We ran HSE06 on r2SCAN+rVV10 geometries on vacancy-compensated In-doped Pca2₁ HfO2, In on 6.25% of cation sites and vacancies on 1.56% of O sites (epitaxial constraint: polar phase (111), biaxial strain +2%, orientation of lowest energy for this phase, 1 SQS, Hf30In2O63) (remark: not checked against measurements) and found that its theoretical bandgap energy (counting any defect levels) is 5.11 eV.

We ran DFT (PBEsol) on the band of the N-H stretch of hydrogen-bonded NH bonded to two Si (one mode per cell) at the reacting site after the step O-H* + Hf(NMe2)4 → O-Hf(NMe2)3* + HNMe2 on β-Si3N4(0001) with 6.0 OH and 6.0 NH per nm² (1.5 nm² cell) (remark: the product may have lower forms) and found that its avg. bond length (stretching bonds) is 1.028 angstrom.

When the removal of one surface atom as SiCl4(g) on HCl/4H-SiC(11-20) at 7.5 HCl nm⁻², from the clean surface (surface unit cell of 1.07 nm²) is calculated with HSE06//r2SCAN+rVV10 (remark: not checked against measurements; an upper bound), the ΔE_rem (minimum over sites found, any ligands supplied by the surface) is 8.66 eV.

We ran rev-vdW-DF2 on CCCHCHCHCC* dissociation into CCHCHCHCC* and C* on Rh(100) (remark: not checked against measurements) and found that its reaction energy at infinite separation of the adsorbed species is -0.51 eV.

We ran hybrid DFT (HSE06) on K_Ga in beta-gallia (4i lattice site, nearest-neighbour shell of 6 O atoms, mean separation 2.00 Å) and found that its potassium displacement from the lattice site in the 0 charge state is 0.35 angstrom.

When a ferroelectric Pca2_1 Hf0.5Zr0.5O2(001) film sandwiched between Pd(110) electrodes under short-circuit conditions (8 cation planes thick, ordered alloy, fcc Pd strained to fit the film, abrupt single-domain model, polarization counted from cubic fluorite, polarized from bottom to top, with one O moved from the film's outermost layer into the electrode at the top interface, one per 79 Å², neutral cell, planes counted from the interface that the polarization points away from) is calculated with r2SCAN+rVV10 (remark: not checked against measurements; an electrode reconstructed; the defect may be spread over several sites), the average Bader charge of the cations in cation plane 1 is 2.61 e, the average Bader charge of the cations in cation plane 2 is 2.67 e, the average Bader charge of the cations in cation plane 3 is 2.67 e, the average Bader charge of the cations in cation plane 4 is 2.67 e, the average Bader charge of the cations in cation plane 5 is 2.67 e and the average Bader charge of the cations in cation plane 6 is 2.67 e.

When interstitial W in zinc-blende SiGe (space group F-43m) (an ordered alloy, in the lowest form on its migration path) is calculated with DFT (r2SCAN) (remark: not checked against measurements), the relaxation volume ΔV_rel of the 0 charge state is 5.1 Å3.

We ran ωB97M-V/SMD//B3LYP-D4 on the first transition state in the aqueous cleavage of the Hf-O bond of Hf(OH)3-OY(OH)2(H2O) (a cluster model of doped or mixed HfO2) by F⁻ (3 further explicit waters, etchant at 1 mol/L, a path on which the metal first binds the new group; at this point: Hf-F forms) and found that its WBI(Hf–F, forming) is 0.08.